Calculated properties

CsTlCd3Te4 (Ima2, orthorhombic) by r2SCAN+rVV10 -> ρ 6.07 g/cm^3, energy of cohesion 2.53 eV per atom
Sr2LuNbO6 double perovskite by DD-r2SCANH with spin-orbit coupling -> DD-r²SCANH direct–fundamental gap difference E_g,dir − E_g 0.00 eV